Crystal, Symmetry, Case, Functional, "μe (AMSET, 600 K, second-best axis) [cm² V⁻¹ s⁻¹]", Fraction of electron scattering due to polar phonons in the pure crystal at 600 K [%], Electron POP scattering rate at 600 K (undoped crystal) [per ps], μn from AMSET at 600 K and 10¹⁹ electrons/cm³ [cm² V⁻¹ s⁻¹], Electrical conductivity σ calculated with AMSET for 10¹⁹ cm⁻³ electron doping at 600 K [S/cm], "n-type PF_max at 600 K (AMSET, best axis) [μW/(cm K²)]"
tetragonal Tl₂In₄Ga₄Te₁₉, "P4̄, #81", "temperature: 600, carriers: electrons, doping: 19", r²SCAN, 20, 98, 173.0, 20, 33, 7.0